Cu2Be2GeO5 in R-3m by r²SCAN (remark: the magnetic order is undecided) => magnetic moment per atom 0.06 Bohr magnetons per atom
monoclinic FeZrF$_7$ in No. 14 by r²SCAN+U+rVV10 => magnetic moment per atom 0.00 Bohr magnetons per atom
trigonal SrMnWO$_6$ in No. 149 by r²SCAN+U (remark: the magnetic order is undecided) => magnetic moment per atom 0.33 Bohr magnetons per atom
TiMn2 in R-3m by r²SCAN => magnetic moment per atom 0.61 Bohr magnetons per atom
rhombohedral CaCu$_3$TiTc$_3$O$_{12}$ in No. 148 by r²SCAN+U (remark: the magnetic order is undecided) => magnetic moment per atom 0.00 Bohr magnetons per atom
tetragonal Ti$_4$O$_3$N$_2$ in No. 129 by r²SCAN => magnetic moment per atom 0.00 Bohr magnetons per atom
tetragonal AgGaS$_2$ in No. 135 by r²SCAN => magnetic moment per atom 0.00 Bohr magnetons per atom
monoclinic Na$_2$HfS$_3$ in No. 12 by r²SCAN => magnetic moment per atom 0.00 Bohr magnetons per atom